DFT results

compound	system	theory	remark	ΔETS relative to the clean surface (gas-phase reference for both) [eV]
the reaction (CH3)2NNH2* → N(CH3)2* + NH2* on Ru(0001) precovered with 1.9 (EtCp) per nm²	1.59 nm² cell	rev-vdW-DF2	this method missed its lab check on clean surfaces' barriers; the clean surface's cell may differ in width	0.57
the reaction MoOCl4* → MoOCl3* + Cl* on Mo(110) precovered with 3.6 C2H5 per nm²	1.12 nm² cell	optB88-vdW//rev-vdW-DF2	the same calculation in rev-vdW-DF2 missed its lab check on clean surfaces' barriers; the layer rearranges into a higher form than its reference, and a lower one may exist; the clean surface's value is doubtful	0.33